Calculated properties

With harmonic transition-state theory on optB88-vdW//rev-vdW-DF2, we obtain for the reaction CH3CH(CH3)OH* → CH3CH(CH3)O* + H* on Ir(111) precovered with 1.9 (Cp) per nm² (1.61 nm² cell) (remark: the same calculation in rev-vdW-DF2 missed its lab check on clean surfaces' barriers; the layer has a lower arrangement that the search missed; any barrier to entering the layer is left out; may be too fast, as any rise to the separated fragments isn't counted) a log10 of the unblocked reaction probability per gas-surface encounter at 300 °C (no blocking by the layer) of -1.7.

Calculations on the dissociation of adsorbed CH3CH2I into adsorbed CH2CH2I and H on O-precovered Ru(0001) (9.8 O atoms per nm²) (surface cell area 1.02 nm²) with harmonic transition-state theory on optB88-vdW//rev-vdW-DF2 (remark: the same calculation in rev-vdW-DF2 missed its lab check on clean surfaces' barriers; the barrier may be too high, as the path starts above the reactants' lowest state; any barrier to entering the layer is left out) yield a log10 of the unblocked reaction probability per gas-surface encounter at 300 °C (no blocking by the layer) of -4.6.

Calculations on NH3(ads) → NH2(ads) + H(ads) on Mo(110) at a PF3 precoverage of 3.6 nm⁻² (surface cell area 1.12 nm²) with harmonic transition-state theory on optB88-vdW//rev-vdW-DF2 (remark: the same calculation in rev-vdW-DF2 missed its lab check on clean surfaces' barriers; any barrier to entering the layer is left out) yield a log10 of the unblocked reaction probability per gas-surface encounter at 300 °C (no blocking by the layer) of 0.0.

Calculations on the reaction NiCp2* → Ni(Cp)* + (Cp)* on Ni/Si-terminated NiSi(111) precovered with 5.2 Cl per nm² (surface cell area 1.54 nm²) with harmonic transition-state theory on optB88-vdW//rev-vdW-DF2 (remark: the same calculation in rev-vdW-DF2 missed its lab check on clean surfaces' barriers; the layer rearranges into a higher form than its reference, and a lower one may exist; the search may have missed a lower arrangement of the layer; any barrier to entering the layer is left out; DFT didn't follow the whole path; may be too fast, as any rise to the separated fragments isn't counted) yield a log10 of the unblocked reaction probability per gas-surface encounter at 300 °C (no blocking by the layer) of -8.4.